Simulation summary

Nb substituting for Mo in amorphous Mo$_{2}$C, avg. over sites
functional: PBEsol on r2SCAN geometries
remark: not checked against measurements; a learned potential made the glass; sites were chosen for an easy hop of the host's atom
vacancy binding energy, E$_{b}$, with a neighbouring Mo vacancy (positive if attractive): 0.12 eV
migration barrier into a neighboring Mo vacancy: 0.70 eV
ΔE$_{a}$ vs Mo self-diffusion, vacancy hop (barrier difference − binding): -0.41 eV

Zr substituting for Mo in amorphous Mo$_{2}$C, avg. over sites
functional: DFT-r2SCAN
remark: not checked against measurements; a learned potential made the glass; only 2 sites gave a value; sites were chosen for an easy hop of the host's atom
vacancy binding energy, E$_{b}$, with a neighbouring Mo vacancy (positive if attractive): 0.55 eV
migration barrier into a neighboring Mo vacancy: 0.77 eV
ΔE$_{a}$ vs Mo self-diffusion, vacancy hop (barrier difference − binding): -0.94 eV